Q: What does PET-OMat-S (machine-learned potential) give for the (100) surface plane of tetragonal ordered Al₀.₅Ga₀.₅N (P-4m2) (thickness t = 14.1 Å)?
A: The γ_surf is 2.0 J/m^2.